Simulation summary

LDA (VWN) gives the (110) NiCuAl2 surface (#123) (4.1 Å slab) a density of states within about 0.2 eV of the Fermi level of 0.330 states/eV per atom.